At the PBE0-D3(BJ) level, the gas-phase reaction SnMe3(dmae) → SnMe3 + dmae (dmae: 2-dimethylaminoethoxo) shows a length of the Sn-O bond to the dissociating ligand before dissociation of 1.993 Å, a length of the Sn-N bond to the dissociating ligand before dissociation of 3.118 Å, a total bond order to the leaving ligand (Wiberg-Mayer analysis) of 0.74, a relaxed force constant of the breaking bond of 274 N/m, a q_Bader(leaving ligand) in the reactant of -0.66 e and an electronic bond dissociation energy without fragment relaxation of 369 kJ/mol.

At the r²SCAN+rVV10 level, an antiparallel bilayer of InSe in AbbA BaaB stacking (atomic planes listed from the bottom, A/B/C for anions and a/b/c for cations) shows a distance from the top atomic plane of the lower layer to the bottom atomic plane of the upper layer of 3.165 Å, an in-plane rigid-layer mode frequency of 12.1 cm^-1 and a rigid-layer breathing mode frequency of 23.5 cm^-1.

According to transition-state theory with Eckart tunneling on ωB97M-V//ωB97X-D3(BJ), the gas-phase reaction HfI4 + cyclo[NHSiH2NHSiH2] → Hf(NHSiH2NHSiH2I)I3 (second reactant: a molecular model of a silazane ring of two Si; surface modeled: silicon nitride) (remark: not checked against measurements; a structure keeps a stray imaginary mode; overstated, as the saddle lies below the reactants) has a log10 of the per-collision reaction probability at 100 °C in the high-pressure limit of -3.7, a log10 of the per-collision reaction probability at 200 °C in the high-pressure limit of -4.1, a log10 of the per-collision reaction probability at 300 °C in the high-pressure limit of -4.4 and a log10 of the per-collision reaction probability at 400 °C in the high-pressure limit of -4.5.

According to r²SCAN+rVV10, a cluster of 6 copper atoms on a (0001)-oriented 4H-SiC substrate passivated with one H per uppermost Si atom (without surface reaction) (remark: this method missed its lab check; rests on an intact structure that is metastable against reacting with the surface) has an energy of the heaped or upright form less the flat-lying form of -0.20 eV.